| Compound | Symmetry | System | Method | Result | experiment |
|---|---|---|---|---|---|
| Li2AgSn | Fm-3m, no. 225 | - | PET-OMat-S (machine-learned potential) | incompressibility 42 GPa | - |
| Pb2NbZrO6 | P4/mmm, no. 123 | - | PBEsol | calculated energy gap 0.00 eV | - |
| Fe7Co | C2/m, no. 12 | uniaxial ε_[001] = +3%, ε⊥ = 0 | PBE | near-Fermi-level density of states (DOS, window half-width ≈ 0.2 eV) 0.740 states/eV per atom; DOS spin polarization near EF 15.34 %; maximum local spin moment 2.509 Bohr magnetons; uniaxial stress (tension positive) 7.587 GPa | - |
| Co3PdGeSi3 | R3 | - | SevenNet-l3i5 (machine-learned potential) | cell volume per atom 12.1 Å^3/atom | - |
| PbZnSeTe | R3m, no. 160 | - | MACE-MPA-0 (machine-learned potential) | elastic tensor component C11 17.73 GPa; elastic tensor component C12 42.59 GPa; elastic tensor component C13 -2.80 GPa; elastic tensor component C33 12.51 GPa; elastic tensor component C44 -21.90 GPa | - |
| β-Sn3N4 | P63/m | - | PBEsol | incompressibility 115 GPa | Sn3N4 (γ, spinel, Fd-3m): bulk modulus 149 GPa (equation of state) |
| FeCoNi2 | Cmmm, no. 65 | - | EAM (force field) | Hill shear modulus 65.34 GPa; Young's modulus (Voigt–Reuss–Hill average) 173.1 GPa; Poisson's ratio (Voigt–Reuss–Hill average) 0.324; longitudinal sound velocity vl (polycrystalline) 5.378 km/s; transverse elastic wave velocity in the polycrystal 2.743 km/s; Debye temperature from elastic constants 410.2 K | - |
| CoZnTe2 | R3m | -1.5% uniaxial strain along [1-100] | PBEsol | cell volume per atom 24.9 Å^3/atom | - |